Calculated properties

pristine RuAl (110) facet, Cl atom (in Cl2Sn; bonded to Sn, and to Ru of the surface) of reacted SnCl4 (split into Cl2Sn (on Ru) and 2 × Cl (on Al and Ru)), at a coverage of 1.00/nm² by PBEsol ΔSCF on r2SCAN+rVV10 geometries (remark: its lab check passed, but had no case like this; other products may be lower) -> core-level Cl 2p3/2 binding energy (from the Fermi level, calibrated to one measured line) 198.43 eV
bare α-Al₂O₃ (0001) substrate, Cl atom (bonded to Mo; one of 2 alike) of intact adsorbed MoOCl4, at a coverage of 0.73/nm² by PBEsol ΔSCF on r2SCAN+rVV10 geometries (remark: its lab check passed, but had no case like this; partly dissociated, with a bond stretched by over 18%; a bond of the surface opens; less sure, as electrons probably drifted into a level that the hole pulls down; a charge-transfer final state, so the main line may lie higher) -> core-level Cl 2p3/2 binding energy (from the vacuum level of the adsorbate-free surface, calibrated to one measured line) 204.13 eV
bare anatase-phase TiO₂ (101) substrate, Cl atom (in Cl3MoO; bonded to Mo; Cl-Mo 2.25 Å) of reacted MoOCl4 (split into Cl3MoO (on O and Ti) and Cl (on Ti)), at a coverage of 0.86/nm² by PBEsol ΔSCF on r2SCAN+rVV10 geometries (remark: its lab check passed, but had no case like this; other products may be lower) -> core-level Cl 2p3/2 binding energy (from the vacuum level of the adsorbate-free surface, calibrated to one measured line) 204.38 eV
pristine (010) facet of Pnma NiSi (smallest lattice constant b), Cl atom (bonded to Ta, and to Ni of the surface; Cl-Ta 2.39 Å, Cl-surface Ni 2.26 Å) of intact adsorbed TaCl5, at a coverage of 0.89/nm² by RPBE ΔSCF on r2SCAN+rVV10 geometries (remark: its lab check passed, but had no case like this; the thin slab distorts; the surface is metastable, as it has a lower form; at best metastable, as a reacted form is lower) -> core-level Cl 2p3/2 binding energy (from the Fermi level, calibrated to one measured line) 199.14 eV
TiN(111), with a full layer of O in the places of the next N, and H on one O in three, Cl atom (bonded to Ti of the surface) of reacted ClF3 (split into Cl (on Ti), 2 × F (on Ti) and HF (with H from the slab, with no bond to the surface)), coverage 1.08 per nm² by r2SCAN ΔSCF on r2SCAN+rVV10 geometries (remark: its lab check passed, but had no case like this; an idealized termination; other products may be lower) -> core-level Cl 2p3/2 binding energy (from the Fermi level, calibrated to one measured line) 197.81 eV
dried amorphous SiO2, with strained, exposed Si and 1.4 free OH per nm², Cl atom (in C3H7Cl2Si; bonded to Si; accepting an H bond from O; one of 2 alike) of reacted Si(nPr)Cl3 (split into C3H7Cl2Si (on O) and Cl (on Si)), coverage 0.69 per nm² by PBEsol ΔSCF on r2SCAN+rVV10 geometries (remark: its lab check passed, but had no case like this; one small patch, and a learned potential made the glass; the surface is metastable, as it has a lower form; other products may be lower) -> core-level Cl 2p3/2 binding energy (from the vacuum level of the adsorbate-free surface, calibrated to one measured line) 205.70 eV
Si(001)–SiO₂ interface model 3, added Cl atom (bonded to 1 Si at 2.07 Å; 0.4 Å into the amorphous SiO2 from the interface) at a Si dangling bond (backed by three Si, a centre of the Pb family) with added Cl (charge 0; 0.2 Å into the Si from the interface) in a stack by r2SCAN ΔSCF on HSE06 geometries (remark: atoms' shifts narrowly missed their lab check; one small model of the interface) -> core-level Cl 2p3/2 binding energy (from the valence band maximum of Si, calibrated to one measured line) 198.67 eV
Mo(110), with half a layer of O in threefold hollows (2×1), Cl atom (in Cl3Si; bonded to Si; one of 3 alike) of reacted SiCl4 (split into Cl3Si (on O) and Cl (on Mo)), coverage 0.89 per nm² by RPBE ΔSCF on r2SCAN+rVV10 geometries (remark: its lab check passed, but had no case like this; other products may be lower) -> core-level Cl 2p3/2 binding energy (from the Fermi level, calibrated to one measured line) 200.27 eV
Si(100)-(2×1), with one H on each dimer atom, Cl atom (in C3H7Cl2Si; bonded to Si; one of 2 alike) of the adsorbed product of the step Si-H* + Si(nPr)Cl3 → Si-Si(nPr)Cl2* + HCl, coverage 0.85 per nm² by HSE06 ΔSCF on r2SCAN+rVV10 geometries (remark: its lab check passed, but had no case like this; the product may have lower forms) -> core-level Cl 2p3/2 binding energy (from the vacuum level of the adsorbate-free surface, calibrated to one measured line) 204.19 eV
bare Co(0001), Cl atom (bonded to 3 Co of the surface) of the adsorbed product of the step MoOCl4 → MoOCl3* + Cl*, coverage 1.19 per nm² by RPBE ΔSCF on r2SCAN+rVV10 geometries (remark: its lab check passed, but had no case like this; the product may have lower forms) -> core-level Cl 2p3/2 binding energy (from the Fermi level, calibrated to one measured line) 198.63 eV
gaseous chlorine monofluoride (ClF), Cl atom (bonded to F), single molecule in vacuum by PBEsol ΔSCF on r2SCAN+rVV10 geometries -> core-level Cl 2p3/2 binding energy (from the vacuum level, calibrated to one measured line) 209.35 eV, core-level Cl 2p3/2 binding-energy shift (relative to Cl bonded to H in gaseous HCl) 1.96 eV
surface-hydroxylated m-ZrO₂(1̄11) (4.5 OH_br/nm²), Cl atom (bonded to Mo) of intact adsorbed MoO2Cl2, at a coverage of 0.75/nm² by r2SCAN ΔSCF on r2SCAN+rVV10 geometries (remark: its lab check passed, but had no case like this; a bond of the surface opens) -> core-level Cl 2p3/2 binding energy (from the vacuum level of the adsorbate-free surface, calibrated to one measured line) 203.75 eV
Ru(0001) with one hcp-bound O atom per four top-layer Ru atoms (2×2 periodicity), Cl atom (bonded to Hf, and to Ru of the surface; one of 2 alike) of intact adsorbed HfCl4, at a coverage of 0.99/nm² by RPBE ΔSCF on r2SCAN+rVV10 geometries (remark: its lab check passed, but had no case like this) -> core-level Cl 2p3/2 binding energy (from the Fermi level, calibrated to one measured line) 198.63 eV
β-Si3N4(0001) with 6.0 Cl and 6.0 NH per nm², surface Cl atom (bonded to Si; level with the surface's top heavy atom; one of 9 alike) by PBEsol ΔSCF on r2SCAN+rVV10 geometries (remark: its lab check passed, but had no case like this) -> core-level Cl 2p3/2 binding energy (from the vacuum level, calibrated to one measured line) 205.07 eV
uncovered (111) face of copper, Cl atom (in Cl5Si2; bonded to Si; Cl-Si 2.12 Å; one of 3 alike) of reacted Si2Cl6 (split into Cl5Si2 (on Cu) and Cl (on Cu)), at a coverage of 1.14/nm² by RPBE ΔSCF on r2SCAN+rVV10 geometries (remark: its lab check passed, but had no case like this; other products may be lower) -> core-level Cl 2p3/2 binding energy (from the Fermi level, calibrated to one measured line) 198.92 eV
clean Si₀.₅Ge₀.₅(100)-p(2×2) with buckled dimers, Cl atom (bonded to Si of the surface) of reacted MoO2Cl2 (split into ClMoO2 (on Ge and Si) and Cl (on Si)), at a coverage of 0.82/nm² by HSE06 ΔSCF on r2SCAN+rVV10 geometries (remark: its lab check passed, but had no case like this; one random arrangement of the alloy; other products may be lower) -> core-level Cl 2p3/2 binding energy (from the vacuum level of the adsorbate-free surface, calibrated to one measured line) 203.50 eV